DFT results

1. Cu2BeSiSe2S2 [P1, no. 1]: HSE06 average volume per atom 18.3 Å3/atom
2. K2As3 [Fddd, no. 70], (101) facet: r2SCAN surface energy per unit area 0.18 J/m2
3. Pt2Hf8N7 [R-3m]: r2SCAN B_0 242 GPa
4. Cu3HfTa3O12 [R3]: r2SCAN (remark: without spin-orbit coupling) calculated band gap E_g 0.06 eV
5. Fe12CN2 [P312, no. 149], (10-11) facet: r2SCAN surface energy per unit area 2.05 J/m2
6. Zr4Pd3CuPb4 [P-43m, no. 215]: r2SCAN average volume per atom 21.9 Å3/atom
7. K2NaNbF6 [I4/m, no. 87]: r2SCAN (remark: the magnetic order is undecided) largest site-resolved magnetic moment 0.99 μ_B, saturation magnetization 0.15 T, energy of the lowest non-ferromagnetic order relative to the ferromagnetic state 1 meV per magnetic atom
8. MnNi3Si8 [Pm-3m, no. 221]: r2SCAN ΔE_f -0.31 eV/atom
9. Cd4(NO3)F7 [Cm, no. 8], (40-1) facet: r2SCAN+rVV10 (remark: a learned potential puts a cut that couldn't be used 0.30 J/m² lower) electron affinity (semilocal DFT) 4.65 eV, semi-local DFT ionization potential (IP) 7.50 eV
10. AgAu2Sc2InO6 [C2/m, no. 12]: HSEsol calculated smallest valence-to-conduction band separation at the same k-point 2.53 eV, crystallographic density D_x 8.08 g/cc, energy relative to the most stable decomposition products 19 meV atom⁻¹
11. Ba3GeO5 [I4/mcm, no. 140]: r2SCAN degree of elongation of the equilibrium particle shape 1.09, equilibrium crystal shape (ECS) flatness 1, fraction of the Wulff shape covered by the predominant {hkl} family 40 %, weighted surface energy of the Wulff shape 0.77 J/m2, nanoparticle formation energy (size 5 nm) -2.629 eV/atom, sphericity of the Wulff shape 0.93
12. YCI [C2/m, no. 12]: rev-vdW-DF2 crystallographic density D_x 5.18 g/cc, energy relative to the most stable decomposition products -34 meV atom⁻¹, DOS at E_F 0.30 per eV per atom
13. CoNi6Ge [Fm-3m, no. 225], interstitial H (H_i): r2SCAN interstitial hydrogen binding energy -0.02 eV, volume change on inserting one H atom 2.1 Å3, M_tot(host cell + one H atom) − M_tot(host cell) -0.52 μ_B, loss of net moment upon insertion of a single hydrogen atom 0.52 μ_B
14. Li2NdCuOSeS [Pmmn, no. 59]: r2SCAN+rVV10 crystallographic density D_x 5.07 g/cc, energy relative to the most stable decomposition products 30 meV atom⁻¹
15. CaCu3Rh4O12 [Im-3, no. 204]: r2SCAN ΔE_f -1.13 eV/atom
16. chalcopyrite ZnGeP2 [I-42d], Li on Zn's site: derived from HSE06 and from a hydrogen-like model (on r2SCAN's band mass) impurity acceptor level depth, measured from the closest band edge 0.03 eV
17. K2Zn2GaBi3 [Cmcm, no. 63]: r2SCAN+rVV10 ΔE_f -0.14 eV/atom
18. CsTaAs2 [C2/c]: r2SCAN net spin moment 0.00 Bohr magnetons per atom
19. NaSr3GaSb2Te2 [P21/c]: r2SCAN+rVV10 crystallographic density D_x 4.73 g/cc, energy relative to the most stable decomposition products 22 meV atom⁻¹, E_coh 3.56 eV/atom
20. RuOsB2 [P-6m2]: r2SCAN B_0 349 GPa
21. Ga5Al3SiO14 [Cm, no. 8]: r2SCAN ε_∞ (r2SCAN) 3.35
22. calcium indate [Fd-3m, no. 227], interstitial H (H_i): r2SCAN, against HSE06's band edges formation energy of interstitial H⁺ with the Fermi level at the valence band maximum (H2 gas reference) -1.45 eV
23. PaIrSi [F-43m, no. 216]: HSE06 calculated smallest valence-to-conduction band separation at the same k-point 1.05 eV, calculated E_g (with SOC) 0.46 eV
24. La5Ge3 [P6_3/mcm, no. 193]: r2SCAN+rVV10 (remark: the magnetic order is undecided) net spin moment 0.18 Bohr magnetons per atom
25. anatase-type zirconia, (213) facet: r2SCAN surface energy per unit area 1.22 J/m2 [experiment: ZrO2 (monoclinic, P21/c): mean surface energy 3.4 J/m² (surface enthalpy, anhydrous surface, averaged over facets, calorimetry on nanoparticles)]
26. Sn2(OH)Cl2F3 [P1, no. 1]: r2SCAN+rVV10 net spin moment 0.00 Bohr magnetons per atom
27. Mn6B2C [C2/m, no. 12]: r2SCAN average volume per atom 10.3 Å3/atom
28. ordered Ba2.5Sr3.5ScInIr2O12 [P2, no. 3]: r2SCAN net spin moment 0.00 Bohr magnetons per atom
29. Ti3Os4Si [Im-3m]: r2SCAN net spin moment 0.00 Bohr magnetons per atom
30. TaNbSnC [P-3m1, no. 164]: r2SCAN crystallographic density D_x 9.94 g/cc, energy relative to the most stable decomposition products 90 meV atom⁻¹, E_coh 6.73 eV/atom, DOS at E_F 0.36 per eV per atom
31. α-tin monoxide: HSE06+D3 crystallographic density D_x 6.81 g/cc, energy relative to the most stable decomposition products 59 meV atom⁻¹ [experiment: density 6.446 g/cm³ (tetragonal, 273 K)]
32. NiGa2 [Im-3m, no. 229]: a learned potential relative energy of the lowest competing CSP structure (this crystal = 0, both MLIP-relaxed) -56 meV atom⁻¹